First-principles data

TiNb2Cd [P42/mmc] by DFT-r2SCAN → mass density 7.913 g cm⁻³, average nearest-neighbor distance 2.680 angstrom, cell length a 5.221 angstrom, length of lattice vector c 5.329 angstrom, average of the 12 shortest interatomic distances from the Cd site 2.939 angstrom
PdNiCo10Mn8 [I4/mmm, no. 139], +2.4% equibiaxial strain in (001), other strain components zero by DFT-r2SCAN → magnetic moment per atom 1.94 μB/atom
Ba3Sc4O9 [R-3], -1% biaxial strain in the (0001) plane by PET-MAD-S 1.6+D3(BJ) (machine-learned potential) → mean atomic volume 14.0 Å3/atom
TaAs2 [C2/m], -1% biaxial strain in the (001) plane by MS-B86bl → total energy per atom referenced to zero strain 3.664 meV per atom, mean in-plane stress (negative in compression) -3.265 GPa
In6P4AsSb [P3m1, no. 156], -2% (0001) biaxial strain by rMS-RPBEl → mean atomic volume 27.4 Å3/atom
C15H10O2 [P-1, no. 2], pressurized to 0.5 GPa by r²SCAN+D3(BJ) → lowest Γ-point phonon frequency excluding acoustic modes (imaginary reported as negative) 38.33 1/cm
HfNb3C2P2 [P3m1] by MACE-MPA-0 (machine-learned potential) → Hill-averaged shear modulus G_H 122.1 GPa, E_Hill 309.9 GPa, stiffness matrix element C11 353.6 GPa, stiffness matrix element C12 128.4 GPa, stiffness matrix element C13 170.9 GPa, stiffness matrix element C33 374.6 GPa
SnFeAg2S4 [Fmm2, no. 42], +2% equibiaxial strain in (001), other strain components zero by DFT-PBEsol → average nearest-neighbor distance 2.367 angstrom, shortest bond length from Fe to its first coordination sphere 2.278 angstrom, longest Fe bond length in the first coordination shell 2.280 angstrom